Computed values

* (101) surface of α-cristobalite SiO2 with a single-silanol density of 4.9 nm⁻², O atom (in C10H11HfO; bonded to H and Hf; accepting an H bond from O, donating an H bond to O) of the adsorbed product of the step O-Hf(C5H5)2Cl* + H2O → O-Hf(C5H5)2(OH)* + HCl (earlier: HfCp2Cl2 binds at O-H and loses Cl as HCl), coverage 0.61 per nm²: r2SCAN ΔSCF on r2SCAN+rVV10 geometries (remark: not checked against measurements; the product may have lower forms) core-level O 1s binding-energy shift (relative to O bonded to 2 H in gaseous H2O) -3.04 eV, initial-state part of the O 1s shift (relative to O bonded to 2 H in gaseous H2O) -0.10 eV, final-state (screening) part of the O 1s shift (relative to O bonded to 2 H in gaseous H2O) -2.94 eV